At the HSE level, CaNb2Ru3 in P4/mmm shows a single-crystal elastic constant C33 of 235.0 GPa, a single-crystal elastic constant C44 of 66.32 GPa, a Poisson's ratio (Hill) of 0.256, a polycrystalline P-wave velocity of 5.574 km s⁻¹, a v_t (polycrystal) of 3.194 km s⁻¹ and a Debye temperature from elastic constants of 409.9 K. At the GGA-PBEsol level, Hf4GeC2P in P-6m2 shows a single-crystal elastic constant C33 of 320.5 GPa, a single-crystal elastic constant C44 of 140.2 GPa, a Poisson's ratio (Hill) of 0.229, a polycrystalline P-wave velocity of 5.370 km s⁻¹, a v_t (polycrystal) of 3.185 km s⁻¹ and a Debye temperature from elastic constants of 424.1 K. According to GGA-PBEsol, W5V3 in P4/mmm has a single-crystal elastic constant C33 of 470.3 GPa, a single-crystal elastic constant C44 of 85.48 GPa, a Poisson's ratio (Hill) of 0.331, a polycrystalline P-wave velocity of 5.230 km s⁻¹, a v_t (polycrystal) of 2.630 km s⁻¹ and a Debye temperature from elastic constants of 359.4 K. According to GGA-PBEsol, La4Cs4Se3STe4 in R3m has a single-crystal elastic constant C33 of 52.17 GPa, a single-crystal elastic constant C44 of 18.26 GPa, a max. Γ phonon freq. (computed cell) of 183.7 cm^-1, a mixing energy relative to LaCsSeTe and LaCsSTe in the R3m structure of 1.002 meV/atom, a Poisson's ratio (Hill) of 0.270 and a polycrystalline P-wave velocity of 3.206 km s⁻¹. At the HSE level, AlTi6As2 in P-62m shows a single-crystal elastic constant C33 of 173.6 GPa, a single-crystal elastic constant C44 of 92.48 GPa and a Poisson's ratio (Hill) of 0.263. According to GGA-PBEsol, Cu4Ag2Pt in R3m has a single-crystal elastic constant C33 of 242.5 GPa, a single-crystal elastic constant C44 of 40.76 GPa, a Poisson's ratio (Hill) of 0.361, a polycrystalline P-wave velocity of 4.442 km s⁻¹, a v_t (polycrystal) of 2.074 km s⁻¹ and a Debye temperature from elastic constants of 291.5 K. At the GGA-PBEsol level, Ni3Co3W2 in R32 shows a single-crystal elastic constant C33 of 405.8 GPa, a single-crystal elastic constant C44 of 106.8 GPa, a Poisson's ratio (Hill) of 0.372, a polycrystalline P-wave velocity of 5.480 km s⁻¹, a v_t (polycrystal) of 2.470 km s⁻¹ and a Debye temperature from elastic constants of 367.1 K. According to GGA-PBEsol, TaMoSi in P-62m has a single-crystal elastic constant C33 of 352.7 GPa, a single-crystal elastic constant C44 of 153.3 GPa, a Poisson's ratio (Hill) of 0.277, a polycrystalline P-wave velocity of 6.086 km s⁻¹, a v_t (polycrystal) of 3.378 km s⁻¹ and a Debye temperature from elastic constants of 453.8 K.